Calculated properties

When the Ti-Cl complex formed by replacing two Cu atoms with one Ti and one Cl in copper (Cu) (#225) (108-site supercell, 4.00 Å apart, on lattice sites 3.57 Å apart, sharing no host neighbours) is calculated with DFT (r2SCAN), the shortest Cl-Cu distance is 2.40 Å and the displacement of Cl off the lattice site is 0.39 Å.